First-principles data

crystal & symmetry & functional & electron effective mass [mₑ] \\
\hline
cubic TaOsSb & F-43m & r2SCAN meta-GGA & 0.34 \\
tetragonal CaAlGeF & P4/nmm & r2SCAN meta-GGA & 0.28 \\
triclinic C$_{6}$H$_{2}$O$_{2}$N$_{2}$Cl$_{2}$ & P-1 & r²SCAN+rVV10 & 2.70 \\
monoclinic SrMn$_{3}$(P$_{2}$O$_{7}$)$_{2}$ & P2$_{1}$/c & r²SCAN+U & 0.49 \\